| Compound | Space group | Method | Mean atomic volume [Å³ per atom] |
|---|---|---|---|
| Hg₂Ge₂Bi₃As | C2 | PET-OMat-S (machine-learned potential) | 33.4 |